formula, theory, remark, result
reaction CH2C(C)CH* + O* → CH2C(C)C* + OH* on the Ru(0001) surface, harmonic transition-state theory on rev-vdW-DF2, this method missed its lab check on barriers, "common logarithm of the rate constant of the forward reaction in s⁻¹ per site, at 200 °C and unit coverages -4.8; common logarithm of the rate constant of the forward reaction in s⁻¹ per site, at 300 °C and unit coverages -1.6; common logarithm of the rate constant of the forward reaction in s⁻¹ per site, at 400 °C and unit coverages 0.6; log10 k_b (s⁻¹ per site, unit coverages) at 300 °C 5.7"
decomposition of adsorbed Mo(CH3)Br3 to adsorbed MoBr3 and adsorbed CH3 on the Mo(110) surface, harmonic transition-state theory on optB88-vdW//rev-vdW-DF2, "the same calculation in rev-vdW-DF2 missed its lab check on barriers; the path may rise further; only an estimate, as no saddle converged; a reactant or product has no intact minimum; further bonds break past the saddle", log10 of the forward rate constant in s⁻¹ at 200 °C 11.8; log10 of the forward rate constant in s⁻¹ at 300 °C 11.9; log10 of the forward rate constant in s⁻¹ at 400 °C 12.0